TiSn3SSe7 (P3m1) by r2SCAN+D3(BJ) -> formation energy -0.65 eV/atom
Ti2CuB2 (P4/mbm) by TPSS -> formation energy -0.60 eV/atom